Calculated properties

Formula, Case, Functional, Minimum O–Ru separation [Å], Bader charge of the O solute [e], Voronoi polyhedron volume of the O impurity [Å^3]
O guest atom in an interstitial hole of the asymmetric 70° (10 -6 -4 1)/(8 -6 -2 -9) grain boundary of A3 (hcp) Ru, "ML-potential energy ranking 71 of 137 (1 = lowest energy), solute loading 0.99 atoms per nm²", r²SCAN, 2.05, -0.98, 10.9